With HSEsol, we obtain for rhombohedral Mg4Ag3Sn (11-20) (R-3m) (11.8 Å thick layer) an electron work function of 4.01 eV.

Calculations on a neutral Al vacancy in Ru3NiAl4 (I4/mmm) (32-atom cell, from the pure elements) with DFT-HSE06 (remark: doubtful: it includes the strain energy of another functional's geometry) yield a formation energy E_f of 5.13 eV.

Calculations on trigonal Na2UF6 (P-3) with rVV10+U yield a maximum spin magnetic moment on a single atom of 1.655 μ_B.

Calculations on trigonal Ge3Si2C (11-20) (P3m1) (5.5 Å thick layer) with DFT-PBEsol yield a surface energy per unit area of 0.52 J m-2.

Calculations on the point defect H_i^{×} in tetragonal TiNb2Al2 (P4/mbm) (supercell size: 30 atoms) with r2SCAN+SOC yield an electronic DOS in a window of about ±0.4 eV centered on the Fermi energy of 0.639 states/eV per atom.

With rVV10, we obtain for HfSeH2 (R-3m) a V/N of 13.1 Å³ per atom.

With PET-OMAD-S+D3(BJ) (machine-learned potential), we obtain for the point defect Te_Se^{×} (site 2 of 5) in monoclinic ordered CdSe0.625Te0.375 (Pm) (32-atom host supercell, chemical potentials taken from the elemental phases) a formation energy E_f of 0.43 eV.

With DFT-r2SCAN, we obtain for orthorhombic GdFeC2 (Amm2) a total magnetic moment per atom of 2.22 Bohr magnetons per atom.